Computed values

RPBE predicts that Co2TiGa (#225) has a spin contribution to the Co magnetic moment of 0.66 μ_B.

PBE+D3 gives α-cobalt(II) orthosilicate (remark: D3 may have made this false) a spin contribution to the Co magnetic moment of 2.44 μ_B. Experiment gives it an ordered moment of 3.37 μB (olivine, single crystal, for Co, 2.5 K, Co2 site (x,1/4,z), total moment, single-crystal neutron diffraction).